At the r²SCAN level, orthorhombic Ba2ErCu3O7 shows an average partial charge on barium by Bader partitioning of 1.55 e, an average partial charge on erbium by Bader partitioning of 2.21 e, an average partial charge on copper by Bader partitioning of 1.12 e and an average partial charge on oxygen by Bader partitioning of -1.24 e.

At the r2SCAN+U level, PbIn2UBr8 (P-1) shows an average partial charge on lead by Bader partitioning of 1.22 e, an average partial charge on indium by Bader partitioning of 0.76 e, an average partial charge on uranium by Bader partitioning of 2.24 e and an average partial charge on bromine by Bader partitioning of -0.62 e.

At the r²SCAN level, orthorhombic Sr<sub>2</sub>PdAuIn<sub>4</sub> (Amm2) shows an average partial charge on strontium by Bader partitioning of 1.37 e, an average partial charge on palladium by Bader partitioning of -1.07 e, an average partial charge on gold by Bader partitioning of -1.31 e and an average partial charge on indium by Bader partitioning of -0.09 e.

According to r²SCAN, cubic Ca<sub>3</sub>AsN (Pm-3m) has an average partial charge on calcium by Bader partitioning of 1.40 e, an average partial charge on arsenic by Bader partitioning of -2.13 e and an average partial charge on nitrogen by Bader partitioning of -2.05 e.